First-principles data

Formula  Space group  Case  Functional  Lattice constant a [Å]  Unit-cell parameter b [Å]  c-axis length [Å]  Average distance from the dopant site to its 2 nearest neighbors [Å]  Change in average atomic volume [%]
ZrTi2N  Cmmm  Nb substituting for Ti, 1 in 18  r2SCAN meta-GGA  4.667  8.506  3.060  2.112  0.282